Formula	Case	Theory	Molybdenum-oxygen distance in the activated complex (bond being broken) [angstrom]	Transition-state imaginary-mode wavenumber with immobile slab atoms, sign dropped [cm^-1]	net Bader charge of the adsorbate at the transition state [e]	E_ZPE(TS) − E_ZPE(IS) [eV]
the reaction MoOCl4* → MoCl4* + O* on Mo(110) precovered with 10.7 Si per nm²	1.12 nm² cell	rev-vdW-DF2	2.12	40	-2.14	-0.02